Simulation summary

Within r2SCAN+SOC, InAu3Sc2 (10-10) in P-3m1 (12.3 Å thick film) (remark: doubtful: it includes the strain energy of another functional's geometry) is found to have a surface energy of 1.2 J/m2. ordered In0.6Al0.4P0.6Sb0.4 in R3m was studied in HSEsol, where its computed band gap equals 0.2 eV. Within HSE, the (10-10) surface of ScOsGe in P-62m (6.0 Å film) (remark: doubtful: it includes the strain energy of another functional's geometry) is found to have a surface energy of 2.4 J/m2. A 2D slab of germanium telluride in P3m1 (layer count 2) was studied in MS0 (remark: doubtful), where its ionization potential equals 5.1 eV. PtKO6I (11-20) in P312 (7.8 Å thick film) was studied in r2SCAN+D3(BJ)-ATM, where its surface energy equals 1.3 J/m2. Pd3Se2 (0001) in R32 (5.2 Å thick film) was studied in optB88-vdW, where its work function equals 5.3 eV. Within GGA-PBEsol, Zr15C10N2O3 in Cm (near configuration) (remark: doubtful) is found to have an interaction energy of the pair (negative for attraction) of 0.061 eV. Within r2SCAN+rVV10, Ru3BiO6 in R3 is found to have a density of states within about 0.4 eV of the Fermi level of 0.625 states/eV per atom. Co5Fe3 in P3m1 was studied in HSE, where its magnetic moment equals 2.2 μB/atom. Within optB88-vdW, AlIr2HfSr (100) in I-4m2 (12.7 Å thick film) (remark: doubtful: it includes the strain energy of another functional's geometry) is found to have a surface energy of 1.7 J/m2. RuPb8 in P-62m was studied in r²SCAN, where its volume equals 29 Å³/atom. Within r²SCAN, PtNa2S2 (100) in Cmc2_1 (5.3 Å thick film) is found to have a work function of 4.4 eV.